Bi₂S₆Ta₃ (space group #189) was studied in DFT-r2SCAN, where its rms Fermi velocity equals 4.33 10⁵ m/s and its plasma frequency anisotropy ωp,mid/ωp,min equals 1.0.
VMo2B4 (space group Immm) was studied in DFT-r2SCAN, where its rms Fermi velocity equals 5.64 10⁵ m/s.